Calculated properties

We ran r²SCAN on (111) cleavage through a layer of substitutional Ni on Rh sites in Rh (metallic rhodium) (No. 225) (4.0 Ni per nm² or 1 per 4 primitive cells of the plane, neutral cell, cut between atomic planes 2.19 Å apart) (remark: not checked against measurements; r2SCAN probably overstates the clean faces' magnetism) and found that its W_sep(with Ni) − W_sep(pure) per Ni atom for rigid cleavage is -0.15 eV, its maximum traction under rigid separation is 33.4 GPa and its change in peak cohesive stress (σ_max − σ_max,pure)/σ_max,pure is -3.2 %.